Computed values

When K2FeCr2O8·2H2O [P-1] is calculated with r²SCAN+U, the electron mass (at 5° from a) is 5.0 m_e, the electron mass (at 4° from c) is 8.7 m_e and the electron mass (at 4° from the normal to the ac plane) is 18 m_e.